Computed values

We ran RPBE on rescaled r2SCAN geometries on cleavage through a sheet of Os on Rh sites in the (111) plane of Rh in Fm-3m (4.0 Os per nm² or 1 per 4 primitive cells of the plane, neutral cell, cut between atomic planes 2.19 Å apart) (remark: not checked against measurements; may be of another magnetic state) and found that its change in the work of rigid separation from the pure host value, per osmium atom is 0.51 eV, its rigid-block cohesive strength estimated at the separation of maximum traction in r2SCAN is 32.5 GPa and its relative change in peak traction compared with the pure crystal, estimated at the r2SCAN peak opening is 8.9 %.